First-principles data

Q: What does PBEsol give for the (0001) surface of EuOF [R-3m] (6.4 Å film)?
A: The density of states within about 0.2 eV of the Fermi level is 2.196 states/eV per atom, the spin polarisation near the Fermi level is 100 % and the largest spin moment on one atom is 6.060 μB.

Q: What does LDA give for P on the As site (PAs) in Cu<sub>3</sub>AsSe<sub>4</sub> [P-43m, No. 215] (1 in 8) (remark: doubtful: it includes the strain energy of another functional's geometry)?
A: The substitution energy is 0.05 eV.